With PBEsol, we obtain for the copper gallium manganese selenide CuGa4MnSe8 in R3m ((0001) biaxial strain, ε_∥ = +4.5%, ε_⊥ = 0) an average distance from each atom to its closest neighbor of 2.521 Å, a distance from selenium to the closest atom in its first coordination shell of 2.419 Å and a distance from selenium to the furthest atom in its first coordination sphere of 2.716 Å.